Calculated properties

tetragonal SnSi5C6 [#115], neutral vacancy on the C sublattice (V_C) (site 2 of 3), 48-atom cell
functional: LDA
maximum site-projected spin moment: 0.000 μ_B

NaAg2TlSe2 [P-3m1], (11-20) surface, 4.5 Å film
functional: PBEsol
electron affinity: 3.12 eV

trigonal Al5GaN6 [#156], neutral vacancy on the N sublattice (V_N) (site 2 of 6), 48-atom cell
functional: HSEsol
calculated max. energy gap near E_F: 2.838 eV
calculated highest occupied to lowest unoccupied eigenvalue gap: 0.000 eV

Ca2NiWO6 [P21/c], (010) surface, 8.3 Å film
functional: vdW-DF-cx
VBM depth below vacuum: 4.88 eV